DFT results

1. rock salt zirconium nitride (space group Fm-3m, #225), neutral N vacancy, periodic cell with 32 atoms: PBEsol mean outward relaxation of the nearest neighbours around the defect 0.051 angstrom, maximum host-atom displacement Δr_max 0.051 angstrom
2. ilmenite-type MnNiO3 (space group R-3, #148), neutral Mn vacancy, periodic cell with 40 atoms: PBE total spin magnetic moment of the cell 7 μB, largest local spin magnetic moment μ_spin 2.246 μB
3. (001)-oriented Ag2BaS4Sn surface (space group I222, #23), 8.3 Å thick layer: HSE06@PBE E_vac − E_CBM 3.74 eV
4. ordered In0.8Al0.2Sb (space group Cm, #8): SevenNet-l3i5 (machine-learned potential) Debye temperature derived from elastic moduli 162.6 K
5. CuO2Sn (space group P4mm, #99), atomically thin sheet, 1 ML: PBE+D3(BJ) (remark: doubtful) work function φ 5.06 eV
6. (11-20)-oriented ordered In0.5Ga0.5Sb surface (space group P3m1, #156), 8.9 Å thick layer: HSE06 E_vac − E_CBM 3.66 eV
7. YTi2Ga4 (space group I4/mmm), Si substituting for Ga, 25% Si: LDA average DOS within approximately ±0.4 eV of the Fermi level 0.673 states/eV per atom
8. FPPb2 (space group R-3m, #166): PBE average DOS within approximately ±0.4 eV of the Fermi level 0.062 states/eV per atom
9. AlGa2InO6 (space group Cm, #8): PBE atomic volume 11.6 Å³ per atom
10. As2Ga3P (space group Imm2, #44): r2SCAN heat of formation -0.47 eV/atom
11. CSi7 (space group P-43m, #215): MACE-MPA-0 (machine-learned potential) atomic volume 17.3 Å³ per atom
12. (10-10)-oriented hexagonal close-packed zinc surface, 6.9 Å thick layer: PBEsol (remark: doubtful: it includes the strain energy of another functional's geometry) specific surface energy 0.84 J/m2 [measured: Zn (P63/mmc): mean surface energy 0.83 J/m² (at melting point)]